compound; symmetry; case; theory; remark; result
Gd in place of Hf at the 180° domain wall on (100) in polar orthorhombic (Pca21) HfO2; -; with the tetragonal pattern kept and the polar layers in register, charge -1, defect at (0.5, 0, 0.5) of the non-polar parent's cell, one defect per 51 Å² of wall; HSE06 on r2SCAN+rVV10 geometries; "not checked against measurements; uncorrected for its images' field, which can attract the wall"; abs(ΔE) between the two domains 0.005 eV
In₂O₃:Sb (Ia-3, [Sb] = 9.5×10²⁰ cm⁻³, 3.12% of In sites); -; r2SCAN cell dimensions of the dopant-free crystal, periodic neutral dopants on 6-coordinate sites with O ligands, local point group -3, spin-orbit effects excluded; TASK on r2SCAN geometries; "the same calculation in HSE06 missed its lab check; another form is close in energy, and other methods may prefer it; its carriers just fill a band of the ordered array, and might be free in a random alloy"; theoretical bandgap shift upon doping, measured between the host-like band edges -0.240 eV
the gas-phase ligand exchange Ir(acac)(CO)2 + Al(CH3)2Cl → IrCl(CO)2 + Al(acac)(CH3)2; -; acac: acetylacetonate; ωB97X-D3(BJ); -; "R_Ir–O (reacting bond in reactant 1) 2.04 Å; first-reactant Mayer bond order for the Ir–O bond that undergoes reaction 0.94; Hirshfeld partial charge on the Ir atom of the first reactant 0.09 e; Al–Cl interatomic distance for the bond undergoing reaction in the second reactant 2.11 Å; Al-Cl Mayer BO (reacting bond, reactant 2) 1.14; charge on the aluminum centre in the second reactant by Hirshfeld partitioning 0.58 e"
amorphous SiO2 with 4.1 OH per nm²; -; "MoO2Cl2 adsorbed on a full inhibitor layer of 1,2,4-triazole (bound by triazole + OH* → C2H2N3* + H2O; 3.4 per nm²), 1.45 nm² cell, gas at 10 Pa"; transition-state theory on HSE06-D3(BJ)//r2SCAN+rVV10; "not checked against measurements; one patch of a glass that a learned potential made; the slab has a lower form; with estimated vibrations"; common logarithm of the fraction of sites occupied by the intact molecule at equilibrium at 400 °C, disregarding reactions -5.6
reaction Ru(PhEt)(chd)* → Ru(chd)* + PhEt* on Ru(0001) precovered with 5.0 H per nm²; -; 1.59 nm² cell, PhEt: ethylbenzene, chd: 1,3-cyclohexadiene; harmonic transition-state theory on r2SCAN+rVV10//rev-vdW-DF2; "the same calculation in rev-vdW-DF2 missed its lab check on clean surfaces' barriers; the search may have missed a lower arrangement of the layer; the path may rise further; any barrier to entering the layer is left out; only an estimate, as no saddle converged; may be too fast, as any rise to the separated fragments isn't counted"; log10 of the unblocked reaction probability per gas-surface encounter at 300 °C (no blocking by the layer) 0.0
amorphous InGaZnO4 (cooled at 3 K/ps); -; "Zn atom (bonded to 4 O; to 5 O without the defect; 3.26 Å from the defect) at interstitial H (charge -1; as H on metal; nearest metals Zn at 1.7 Å, Ga at 1.8 Å, Ga at 3.0 Å, Zn at 3.3 Å and Ga at 3.3 Å)"; HSE06 on r2SCAN geometries; "such values missed their lab check; a learned potential made the glass; usually not the lowest form at this charge; includes a lasting rearrangement of the glass"; zinc-67 quadrupolar coupling C_Q 21.8 MHz
Li2RhAl; F-43m; -; HSE06; not checked against measurements; "combined area of the spin-up and spin-down Fermi surfaces 32.2 Å⁻²; ⟨vF⟩ 10.1 ×10⁵ m/s; g(EF), electronic density of states per atom at the Fermi level 0.270 states/(eV atom)"
gaseous PdF4⁺; -; in loosely held pieces, cation of: palladium tetrafluoride; ωB97M-V//ωB97X-D3(BJ); a ground state's spin is unsure; multiplicity of the most stable spin state 2
*SiBr₂N(CH₃)₂ → *SiBrN(CH₃)₂ + *Br on t-WSi₂(112) (tetragonal phase, Si-terminated); -; -; rev-vdW-DF2; not checked against measurements; surface reaction energy ΔE, each adsorbate in its own cell -0.18 eV
monoclinic zirconia; -; nearest-neighbor Cl_O–Hᵢ pair, charge 0, at a 3-fold site of O, C1 symmetry, local vibrational mode: the 2nd highest of 3; RPBE at r2SCAN's lattice; -; harmonic vibrational frequency (72-site supercell, single k-point) 1137 cm-1
non-crystalline Ga₂O₃; -; "Ga atom (bonded to 5 O; 3.67 Å from the defect) at an O vacancy (charge 0; the missing O was bonded to 3 Ga; nearest metals Ga at 1.6 Å, Ga at 1.6 Å, Ga at 1.9 Å, Ga at 3.4 Å and Ga at 3.5 Å)"; r²SCAN; "not checked against measurements; a learned potential made the glass; with the core hole its sign may differ"; "initial-state ΔBE(Ga 1s) vs. the Ga mean in the defect-free film -0.17 eV; change in the atom's initial-state Ga 1s binding energy on introducing the defect -0.02 eV"
electron-induced heterolytic cleavage AlF(OH)₂ → Al(OH)₂⁺ + F⁻ in the gas phase; -; -; PBE0-D3(BJ)//ωB97X-D3(BJ); "not checked against measurements; a structure keeps a stray imaginary mode"; thermochemical threshold Eth(0 K) 10.64 eV
Ruddlesden-Popper phase Sr₃Zr₂O₇; -; (001) film at +2% biaxial strain, space group Cmc21; r2SCAN+rVV10; not checked against measurements; "ECoN(Zr) 6; maximum deviation of zirconium from its ideal crystallographic position 0.09 Å; maximum deviation of oxygen from its ideal crystallographic position 0.47 Å"
c-silicon; -; Co_Si center; DD-RSH-CAM; "may be too deep; this method missed its lab check on levels"; "0–0 transition energy for hole capture starting from charge state -1 0.76 eV; relaxation energy for hole capture in charge state -1 0.12 eV; average phonon energy for hole capture in charge state -1 42 meV; Huang–Rhys factor (lower bound) for hole capture in the -1 charge state 2.9; classical activation energy for non-radiative capture of a hole by the defect with charge -1 0.85 eV; luminescence band maximum for radiative capture of a hole by the defect with charge -1 0.64 eV"
ferroelectric orthorhombic (Pca2_1) HfO₂ (001) film sandwiched between short-circuited LaO-terminated LaNiO₃(001) electrodes; -; 8 cation planes thick, cubic perovskite LaNiO3 strained to fit the film, abrupt single-domain model, polarization counted from cubic fluorite, planes counted from the interface that the polarization points away from; r2SCAN+rVV10; "not checked against measurements; the electrode is strained by up to 6.6%; an electrode reconstructed"; "DOS(EF) of cation plane 7 7.7e-05 per eV per cation; DOS(EF) of cation plane 8 0.0024 per eV per cation"
(110) surface of molybdenum carrying 8.0 O per nm² on the terrace; -; etch step *MoO2 + *O → MoO3(g) (the Mo is an adatom, and takes O from the terrace), 1.12 nm² supercell; r2SCAN+rVV10; -; ΔE_ZPE for the reaction to the separated products -0.03 eV
the gas-phase reaction TaH5 + H2S → TaH4(SH) + H2; -; -; transition-state theory on r2SCAN-D4//PBE0-D3(BJ); "not checked against measurements; the reactants first form a complex; the barrier from the reactants' complex may be much higher"; "log10 k_eff (s⁻¹) per molecule at 100 Pa co-reactant pressure and 200 °C 6.5; log10 k_eff (s⁻¹) per molecule at 100 Pa co-reactant pressure and 300 °C 5.9; log10 k_eff (s⁻¹) per molecule at 100 Pa co-reactant pressure and 400 °C 5.5"
amorphous In-Ga-Zn oxide (In:Ga:Zn = 2:1:1); -; "Zn atom (bonded to 4 O; 2.69 Å from the defect) at interstitial H (charge -1; as a hydroxyl; nearest metals Ga at 2.4 Å, In at 2.5 Å, In at 2.6 Å, Zn at 2.7 Å and In at 3.0 Å)"; HSE06 on r2SCAN geometries; "such values missed their lab check; a learned potential made the glass; it may ionize in a larger cell; metals trap two of the electrons, and in HSE06 such forms are almost never as stable as charge +1; the sign means little, as η is near 1"; zinc-67 quadrupolar coupling C_Q 26.2 MHz
Ge,Ti-codoped polar orthorhombic ZrO₂ (Pca2₁) with 3.12% Ge and 3.12% Ti on the cation sites; -; zero stress, one Zr₃₀GeTiO₆₄ special quasirandom structure (SQS); HSE06; not checked against measurements; "unit-cell edge length a 5.292 Å; b-axis length 5.039 Å; c-axis lattice constant 5.069 Å"
the third transition state in the aqueous cleavage of the Si-As bond of Si(OH)3-AsH2 (a cluster model of arsenic-doped silicon) by F⁻; -; "3 further explicit waters, etchant at 1 mol/L, associative path; at this point: H transfer"; B3LYP-D4/C-PCM; -; "Si–As distance to the leaving group 4.011 Å; modulus of the imaginary frequency ωi 1158 cm-1"
cubic niobium (Nb); Im3̄m; Re substituting for Nb at the (112) coherent twin boundary, with an in-plane translation away from the ideal structure; PBEsol on r2SCAN geometries; not checked against measurements; "segregation energy at the site closest to the fault plane (negative = bound) 0.237 eV; minimum segregation energy among sites near the fault, negative if attractive 0.064 eV"
process RhO₂(g) + e⁻ → RhO(g) + O⁺(g) + 2e⁻; -; -; r2SCAN-D4//ωB97X-D3(BJ); not checked against measurements; thermochemical threshold Eth(0 K) 18.32 eV
free pair of neutral iron and tantalum atoms; -; lowest-lying state found, unrestricted orbitals; scalar-relativistic r2SCAN; -; "expectation value of the S² operator with the atoms 1.3 Å apart 0.76; expectation value of the S² operator with the atoms 1.4 Å apart 0.76; expectation value of the S² operator with the atoms 1.5 Å apart 0.76; expectation value of the S² operator with the atoms 1.6 Å apart 0.76; expectation value of the S² operator with the atoms 1.8 Å apart 1.49"
added Ru atom in a-Nb₂O₅; -; charge q = 0, average of all cells; r²SCAN; a learned potential made the glass; "q_Bader(Ru) at the starting point of migration 0.71 e; net spin moment at the start of migration 0 Bohr magnetons; distance from Ru to its nearest atom at the start of migration 2.02 Å; initial-state strain energy of the glass matrix for migration 2.92 eV"